formula  symmetry  system  method  formation energy [eV]
IrO2  P42/mnm  neutral Ir vacancy, 24-atom cell, Ir-rich  DFT (PBEsol)  2.9